DFT results

When the (010) orthorhombic ordered MgS$_{0.2}$Se$_{0.8}$ surface [Immm] (8.1 Å film) is calculated with vdW-DF, the E$_{vac}$ − E$_{VBM}$ is 5.18 eV.
We ran DFT (r2SCAN) on Be2Mg5ZnS8 [C2] and found that its mean atomic volume is 19.9 Å3/atom.